Simulation summary

When ZrNi₂Cu (I-4m2) is calculated with EAM (force field) (remark: without LO-TO splitting), the highest optical phonon frequency at Γ is 299 cm^-1.
When Pd₄PtAg₄ (I4/mmm) is calculated with DFT (PBEsol) (remark: without LO-TO splitting), the highest optical phonon frequency at Γ is 186 cm^-1.
We ran DFT (r2SCAN) on HgZn₃Te₄ (Amm2) (remark: without LO-TO splitting) and found that its highest optical phonon frequency at Γ is 175 cm^-1.
We ran hybrid DFT (HSE06) on MgGa₂GeN₄ (I-42m) (uniaxial [001] strain of -0.5%) (remark: without LO-TO splitting) and found that its highest optical phonon frequency at Γ is 746 cm^-1.
When Cd₄ZnSeTe₄ (R3m) is calculated with DFT (PBEsol) (remark: without LO-TO splitting), the highest optical phonon frequency at Γ is 189 cm^-1.
When NbB₄ (P6₃/mmc) is calculated with SevenNet-l3i5 (machine-learned potential) (remark: without LO-TO splitting), the highest optical phonon frequency at Γ is 932 cm^-1.
When Ga3AlAs2Sb2 (R3m) (+2% uniaxial strain along [1-100]) is calculated with GAM (remark: without LO-TO splitting), the highest optical phonon frequency at Γ is 326 cm^-1.
When CdHgZn₂S₄ (Cm) is calculated with Stillinger-Weber (force field) (remark: without LO-TO splitting), the highest optical phonon frequency at Γ is 448 cm^-1.